Computed values

zero-bias junction of FE Hf0.5Zr0.5O2(001) (Pca2_1) with N-terminated TiN(111) on both sides, 8 cation planes thick, ordered alloy, rock-salt TiN strained to fit the film, abrupt single-domain model, polarization counted from cubic fluorite, with 1/2 O added and 1/2 H added for each outermost cation at its top interface / PBEsol on r2SCAN+rVV10 geometries (remark: not checked against measurements; an electrode reconstructed) / ΔΦ_Bn (mean of top and bottom interfaces, up minus down polarization): -1.45 eV / energy of the up-polarized state relative to the down-polarized state: 0.35 J m-2
a shorted capacitor of polar (Pca21) Hf0.5Zr0.5O2 (111) between Ir(111) electrodes, 6 cation planes thick, ordered alloy, fcc Ir strained to fit the film, abrupt single-domain model, polarization counted from cubic fluorite, with 1/2 H added for each outermost cation at its top interface / PBEsol on r2SCAN+rVV10 geometries (remark: not checked against measurements) / ΔΦ_Bn (mean of top and bottom interfaces, up minus down polarization): -0.16 eV / energy of the up-polarized state relative to the down-polarized state: 0.01 J m-2
Mo(110)/wz-Al0.67Sc0.33N(0001)/Mo(110) heterostructure under short-circuit conditions, 8 cation planes thick, ordered alloy with zigzag chains of the rarer cation, bcc Mo strained to fit the film, abrupt single-domain model, with 1/3 N removed for each outermost cation at its top interface / LDA on r2SCAN+rVV10 geometries (remark: not checked against measurements) / ΔΦ_Bn (mean of top and bottom interfaces, up minus down polarization): -0.09 eV / energy of the up-polarized state relative to the down-polarized state: 0.37 J m-2
a shorted capacitor of polar (Pca21) ZrO2 (001) between W(110) electrodes, 8 cation planes thick, bcc W strained to fit the film, abrupt single-domain model, polarization counted from cubic fluorite, with 1/2 O added for each outermost cation at its top interface / LDA on r2SCAN+rVV10 geometries (remark: not checked against measurements) / ΔΦ_Bn (mean of top and bottom interfaces, up minus down polarization): -0.28 eV / energy of the up-polarized state relative to the down-polarized state: -0.08 J m-2
shorted capacitor of wurtzite Al0.67Sc0.33N (0001) on Pt(111) and under Nb-ended NbN(111), 8 cation planes thick, ordered alloy with zigzag chains of the rarer cation, fcc Pt and rock-salt NbN strained to fit the film, abrupt single-domain model / LDA on r2SCAN+rVV10 geometries (remark: not checked against measurements; the top electrode is strained by up to 5.0%; a band edge is near the Fermi level in r2SCAN+rVV10, so carriers may spill into the film) / ΔΦ_Bn (mean of top and bottom interfaces, up minus down polarization): -0.77 eV
zero-bias junction of FE Hf0.5Zr0.5O2(001) (Pca2_1) with Ta-terminated TaN(111) on both sides, 8 cation planes thick, ordered alloy, rock-salt TaN strained to fit the film, abrupt single-domain model, polarization counted from cubic fluorite, with 1/2 O removed and 1/2 N added for each outermost cation at its top interface / PBEsol on r2SCAN+rVV10 geometries (remark: not checked against measurements; an electrode reconstructed; a band edge is near the Fermi level in r2SCAN+rVV10, so carriers may spill into the film; electrons in the film probably pin an interface's barrier) / ΔΦ_Bn (mean of top and bottom interfaces, up minus down polarization): -0.90 eV
a shorted capacitor of polar (Pca21) Hf0.5Zr0.5O2 (001) between W(110) electrodes, 8 cation planes thick, ordered alloy, bcc W strained to fit the film, single domain, polarization counted from cubic fluorite, with Ge in place of all the outermost cations at its top interface / LDA on r2SCAN+rVV10 geometries (remark: not checked against measurements; an interface reacted) / ΔΦ_Bn (mean of top and bottom interfaces, up minus down polarization): -0.86 eV / energy of the up-polarized state relative to the down-polarized state: -0.15 J m-2
Pt(111)/wz-AlN(0001)/Pt(111) heterostructure under short-circuit conditions, 8 cation planes thick, fcc Pt strained to fit the film, abrupt single-domain model, with 1/3 H added for each outermost cation at its top interface / PBEsol on r2SCAN+rVV10 geometries (remark: not checked against measurements; an electrode reconstructed) / ΔΦ_Bn (mean of top and bottom interfaces, up minus down polarization): 0.00 eV / energy of the up-polarized state relative to the down-polarized state: 0.50 J m-2